AuCsTe(001) surface [Pmma], outermost layer CsTe, subsurface 2 Au, from the bulk band edges; r2SCAN+rVV10; valence band maximum below the vacuum level 3.68 eV
AlLuO3(130) surface [Imma], outermost layer half a plane of LuO, subsurface O, from the bulk band edges; r2SCAN; valence band maximum below the vacuum level 6.39 eV
AlGaCu2S4(101) surface [I-4], outermost layer S, subsurface Al, S and Ga, from the bulk band edges; r2SCAN; valence band maximum below the vacuum level 5.57 eV
Ba3CoC3N3(0001) surface [P63/m], outermost layer Ba3CoC3N3, subsurface Ba3CoC3N3, from the bulk band edges; HSE06; valence band maximum below the vacuum level 2.27 eV
cubic antiperovskite Na3OCl(210) surface, outermost layer NaCl, subsurface Na2O, from the bulk band edges; HSE06; valence band maximum below the vacuum level 5.20 eV
BaAg6F12 [R-3m], (10-11) surface, ending in Ag (out of AgF2) over 2 F (out of AgF2) and 2 F, from the bulk band edges; HSE06; valence band maximum below the vacuum level 7.49 eV
Sn6SiO8(10-10) surface [P63mc], outermost layer Sn, subsurface O, from the bulk band edges; HSE06; valence band maximum below the vacuum level 5.68 eV
Au5Rb7O2(101) surface [Immm], outermost layer Au, subsurface 2 Rb, from the bulk band edges; HSE06; valence band maximum below the vacuum level 3.92 eV